the reaction SiCl3F* → SiCl3* + F* on Si-terminated hexagonal MoSi2(10-11)
functional: harmonic transition-state theory on RPBE//rev-vdW-DF2
remark: the reactant is unbound in this method, so this means little
log10 of the forward rate coefficient in s⁻¹ at 200 °C: -0.5
log10 of the forward rate coefficient in s⁻¹ at 300 °C: 1.8
log10 of the forward rate coefficient in s⁻¹ at 400 °C: 3.3

CH3NH(ads) → CH3(ads) + NH(ads) on NiSi2(111) with Si termination
functional: harmonic transition-state theory on r2SCAN+rVV10//rev-vdW-DF2
remark: the same calculation in rev-vdW-DF2 missed its lab check on barriers
log10 of the forward rate coefficient in s⁻¹ at 200 °C: -16.7
log10 of the forward rate coefficient in s⁻¹ at 300 °C: -11.6
log10 of the forward rate coefficient in s⁻¹ at 400 °C: -8.0
log10 of the backward rate constant in site⁻¹ s⁻¹ at 300 °C and unit coverages: -10.0

reaction Ru(tmm)(CO)3* → Ru(CO)3* + tmm* on Ru(0001) precovered with 10.1 O per nm², 1.59 nm² cell, tmm: trimethylenemethane
functional: harmonic transition-state theory on RPBE//rev-vdW-DF2
remark: the barrier may be far too high, as the path may not begin at the reactant's lowest pose; DFT didn't follow the whole path; may be too fast, as any rise to the separated fragments isn't counted; the reactant is unbound in this method, so this means little
log10 of the forward rate coefficient in s⁻¹ at 200 °C: -4.1
log10 of the forward rate coefficient in s⁻¹ at 300 °C: -1.0
log10 of the forward rate coefficient in s⁻¹ at 400 °C: 1.2

step in which adsorbed MoOCl4 and adsorbed Al react to give adsorbed MoOCl3 and adsorbed AlCl on Mo(110)
functional: harmonic transition-state theory on optB88-vdW//rev-vdW-DF2
remark: the same calculation in rev-vdW-DF2 missed its lab check on barriers; the barrier may be too low, as DFT didn't follow the whole path; no saddle was found on the path
base-10 logarithm of the per-site forward rate constant in s⁻¹ at 200 °C and unit coverages: 13.0
base-10 logarithm of the per-site forward rate constant in s⁻¹ at 300 °C and unit coverages: 13.1
base-10 logarithm of the per-site forward rate constant in s⁻¹ at 400 °C and unit coverages: 13.1
log10 of the backward rate constant in site⁻¹ s⁻¹ at 300 °C and unit coverages: 5.9

surface reaction CH2CHCH* → CHCHCH* + H* on the Si-terminated IrSi(011) surface (axes b < a < c)
functional: harmonic transition-state theory on r2SCAN+rVV10//rev-vdW-DF2
remark: the same calculation in rev-vdW-DF2 missed its lab check on barriers
log10 of the forward rate coefficient in s⁻¹ at 200 °C: 8.3
log10 of the forward rate coefficient in s⁻¹ at 300 °C: 9.2
log10 of the forward rate coefficient in s⁻¹ at 400 °C: 9.8
log10 of the backward rate constant in site⁻¹ s⁻¹ at 300 °C and unit coverages: 8.1

Ti(CH3)Cl3* + SiH3* → Ti(CH3)Cl2* + SiH3Cl* step on the (111) surface of C54-phase TiSi2 with Si termination
functional: harmonic transition-state theory on RPBE//rev-vdW-DF2
base-10 logarithm of the per-site forward rate constant in s⁻¹ at 200 °C and unit coverages: -1.8
base-10 logarithm of the per-site forward rate constant in s⁻¹ at 300 °C and unit coverages: 0.8
base-10 logarithm of the per-site forward rate constant in s⁻¹ at 400 °C and unit coverages: 2.6

splitting of Al(CH3)Cl2* into AlCl2* + CH3* on the mixed aluminum/nickel-terminated NiAl(110) surface
functional: harmonic transition-state theory on RPBE//rev-vdW-DF2
log10 of the forward rate coefficient in s⁻¹ at 200 °C: 4.7
log10 of the forward rate coefficient in s⁻¹ at 300 °C: 6.1
log10 of the forward rate coefficient in s⁻¹ at 400 °C: 7.0
log10 of the backward rate constant in site⁻¹ s⁻¹ at 300 °C and unit coverages: 11.0
log10 of the reactive sticking probability at 300 °C: -6.1

CH4 dissociation to CH3 + H on Rh(111) with 6.0 preadsorbed CH3 per nm², lateral cell area: 1.01 nm²
functional: harmonic transition-state theory on optB88-vdW//rev-vdW-DF2
remark: the same calculation in rev-vdW-DF2 missed its lab check on clean surfaces' barriers; the search may have missed a lower arrangement of the layer
log10 of the forward rate coefficient in s⁻¹ at 200 °C: 4.3
log10 of the forward rate coefficient in s⁻¹ at 300 °C: 5.3
log10 of the forward rate coefficient in s⁻¹ at 400 °C: 6.1
log10 of the backward rate constant in site⁻¹ s⁻¹ at 300 °C and unit coverages: 9.6
log10 of the probability of reaction per impinging gas molecule at 300 °C, provided the layer does not block it: -5.2

cleavage of hydrogen from surface-bound CH2CHCHC, with CHCHCHC and H both staying adsorbed, on tetragonal WSi2(112) terminated by silicon
functional: harmonic transition-state theory on r2SCAN+rVV10//rev-vdW-DF2
remark: the same calculation in rev-vdW-DF2 missed its lab check on barriers; the surface itself rearranges
log10 of the forward rate coefficient in s⁻¹ at 200 °C: -1.9
log10 of the forward rate coefficient in s⁻¹ at 300 °C: 0.7
log10 of the forward rate coefficient in s⁻¹ at 400 °C: 2.5

SiCl4* → SiCl3* + Cl* on W(110)
functional: harmonic transition-state theory on RPBE//rev-vdW-DF2
remark: the saddle is mainly another motion than the bond's breaking; the reactant is unbound in this method, so this means little
log10 of the forward rate coefficient in s⁻¹ at 200 °C: 10.9
log10 of the forward rate coefficient in s⁻¹ at 300 °C: 11.2
log10 of the forward rate coefficient in s⁻¹ at 400 °C: 11.4

CH3NCH2O* → CH3NCHO* + H* on Cu(111)
functional: harmonic transition-state theory on rev-vdW-DF2
remark: this method missed its lab check on barriers
log10 of the forward rate coefficient in s⁻¹ at 200 °C: 7.7
log10 of the forward rate coefficient in s⁻¹ at 300 °C: 8.8
log10 of the forward rate coefficient in s⁻¹ at 400 °C: 9.5
log10 of the backward rate constant in site⁻¹ s⁻¹ at 300 °C and unit coverages: 0.3

the reaction CH2CCH* → CH2C* + CH* on Ni/Si-terminated NiSi(010) (axes b < a < c)
functional: harmonic transition-state theory on rev-vdW-DF2
remark: this method missed its lab check on barriers
log10 of the forward rate coefficient in s⁻¹ at 200 °C: -4.1
log10 of the forward rate coefficient in s⁻¹ at 300 °C: -1.0
log10 of the forward rate coefficient in s⁻¹ at 400 °C: 1.1
log10 of the backward rate constant in site⁻¹ s⁻¹ at 300 °C and unit coverages: -1.3

dissociation of adsorbed CH3N into CH3* and N* on Al-terminated RuAl(100)
functional: harmonic transition-state theory on r2SCAN+rVV10//rev-vdW-DF2
remark: the same calculation in rev-vdW-DF2 missed its lab check on barriers
log10 of the forward rate coefficient in s⁻¹ at 200 °C: -5.8
log10 of the forward rate coefficient in s⁻¹ at 300 °C: -2.4
log10 of the forward rate coefficient in s⁻¹ at 400 °C: 0.0
log10 of the backward rate constant in site⁻¹ s⁻¹ at 300 °C and unit coverages: -6.0

dissociation of cyclo[CH2CH2CH2CH2CH]* into cyclo[CH2CH2CH2CHCH]* and H* on the Ru/Si-terminated (110) slab of CsCl-type RuSi
functional: harmonic transition-state theory on rev-vdW-DF2
remark: this method missed its lab check on barriers
log10 of the forward rate coefficient in s⁻¹ at 200 °C: 8.1
log10 of the forward rate coefficient in s⁻¹ at 300 °C: 9.0
log10 of the forward rate coefficient in s⁻¹ at 400 °C: 9.6
log10 of the backward rate constant in site⁻¹ s⁻¹ at 300 °C and unit coverages: 6.0

the reaction O2* → 2 O* on Ir(111) precovered with 9.7 O per nm², 1.03 nm² cell
functional: harmonic transition-state theory on rev-vdW-DF2
remark: this method missed its lab check on clean surfaces' barriers; the layer rearranges into a higher form than its reference, and a lower one may exist; the barrier may be too high, as the path starts above the reactants' lowest state; the search may have missed a lower arrangement of the layer
log10 of the forward rate coefficient in s⁻¹ at 200 °C: 9.3
log10 of the forward rate coefficient in s⁻¹ at 300 °C: 9.9
log10 of the forward rate coefficient in s⁻¹ at 400 °C: 10.4

dissociation of adsorbed CN into adsorbed C and N atoms on the Al/Sc-terminated Al3Sc(111) surface
functional: harmonic transition-state theory on rev-vdW-DF2
remark: this method missed its lab check on barriers; the surface itself rearranges
log10 of the forward rate coefficient in s⁻¹ at 200 °C: 5.7
log10 of the forward rate coefficient in s⁻¹ at 300 °C: 7.0
log10 of the forward rate coefficient in s⁻¹ at 400 °C: 8.0

reaction Cu(acac)2* → Cu(CH3C(O)CHC(CH2)O)(acac)* + H* on Al-terminated θ-CuAl2(001), acac: acetylacetonate
functional: harmonic transition-state theory on r2SCAN+rVV10//rev-vdW-DF2
remark: the same calculation in rev-vdW-DF2 missed its lab check on barriers; a bond is so stretched that an adsorbate may be little more than its pieces; it probably has a faster way to split
log10 of the forward rate coefficient in s⁻¹ at 200 °C: 2.2
log10 of the forward rate coefficient in s⁻¹ at 300 °C: 4.1
log10 of the forward rate coefficient in s⁻¹ at 400 °C: 5.5

splitting of adsorbed HCO into adsorbed CH and one oxygen adatom on the nitrogen-terminated (10-11) plane of epsilon-phase TaN
functional: harmonic transition-state theory on r2SCAN+rVV10//rev-vdW-DF2
remark: the same calculation in rev-vdW-DF2 missed its lab check on barriers
log10 of the forward rate coefficient in s⁻¹ at 200 °C: 0.4
log10 of the forward rate coefficient in s⁻¹ at 300 °C: 2.7
log10 of the forward rate coefficient in s⁻¹ at 400 °C: 4.3
log10 of the backward rate constant in site⁻¹ s⁻¹ at 300 °C and unit coverages: -11.3

Al(N(CH3)2)F(ad) dissociation to AlF(ad) + N(CH3)2(ad) over Al3Ta(110) with Al termination
functional: harmonic transition-state theory on optB88-vdW//rev-vdW-DF2
remark: the same calculation in rev-vdW-DF2 missed its lab check on barriers
log10 of the forward rate coefficient in s⁻¹ at 200 °C: 1.5
log10 of the forward rate coefficient in s⁻¹ at 300 °C: 3.5
log10 of the forward rate coefficient in s⁻¹ at 400 °C: 5.0
log10 of the backward rate constant in site⁻¹ s⁻¹ at 300 °C and unit coverages: 8.6

splitting of Ti(NH2)Br* into TiBr* + NH2* on the mixed nitrogen/titanium-terminated TiN(100) surface
functional: harmonic transition-state theory on rev-vdW-DF2
remark: this method missed its lab check on barriers
log10 of the forward rate coefficient in s⁻¹ at 200 °C: -7.5
log10 of the forward rate coefficient in s⁻¹ at 300 °C: -3.9
log10 of the forward rate coefficient in s⁻¹ at 400 °C: -1.4
log10 of the backward rate constant in site⁻¹ s⁻¹ at 300 °C and unit coverages: 12.0

AlClF(ads) → AlCl(ads) + F(ads) on Al-terminated γ-TiAl(110)
functional: harmonic transition-state theory on r2SCAN+rVV10//rev-vdW-DF2
remark: the same calculation in rev-vdW-DF2 missed its lab check on barriers; the slab's lower magnetic state isn't used
log10 of the forward rate coefficient in s⁻¹ at 200 °C: 6.1
log10 of the forward rate coefficient in s⁻¹ at 300 °C: 7.3
log10 of the forward rate coefficient in s⁻¹ at 400 °C: 8.2
log10 of the backward rate constant in site⁻¹ s⁻¹ at 300 °C and unit coverages: 10.7

reaction Zn(C2H5)(dmap)* → Zn(dmap)* + C2H5* on Ni(111), dmap: 1-dimethylamino-2-propoxide
functional: harmonic transition-state theory on optB88-vdW//rev-vdW-DF2
remark: the same calculation in rev-vdW-DF2 missed its lab check on barriers
log10 of the forward rate coefficient in s⁻¹ at 200 °C: 8.8
log10 of the forward rate coefficient in s⁻¹ at 300 °C: 9.4
log10 of the forward rate coefficient in s⁻¹ at 400 °C: 9.8
log10 of the backward rate constant in site⁻¹ s⁻¹ at 300 °C and unit coverages: 8.3
log10 of the reactive sticking probability at 300 °C: 0.0